Calculated properties

1. intermetallic Ti4IrAg [P4/mmm]: DFT (r2SCAN) electrical resistivity at 300 K 27 μΩ cm